Calculated properties

Within r2SCAN+rVV10, the reaction MoF6 → MoF5* + F* on bare amorphous Al2O3 (1.11 nm² cell) (remark: this method missed its lab check on barriers; a higher saddle may lie on the way; one patch of a glass that a learned potential made) is found to have a transition-state level, with the zero of energy at the separated reactants of -2.47 eV.

The reaction O-[C3H9Si]* + AlMe3 → O-AlMe2* + [C3H9Si]Me (AlMe3 = trimethylaluminium) at a full inhibitor layer of (dimethylamino)trimethylsilane (bound by SiMe3(NMe2) + H* → SiC3H9* + C2H7N; 2.8 per nm²), less one molecule per cell, on a-SiO2 with an OH site density of 4.1 sites/nm² (cell footprint 1.45 nm²) was studied in rev-vdW-DF2//r2SCAN+rVV10 (remark: not checked against measurements; one patch of a glass that a learned potential made; the slab has a lower form), where its transition-state level, with the zero of energy at the separated reactants equals 1.33 eV, its transition-state energy relative to the adsorbed state equals 2.11 eV, its energy of the adsorbed products relative to the separated reactants equals -1.06 eV and its ΔE_rxn (separated reactants → separated products) equals -0.79 eV.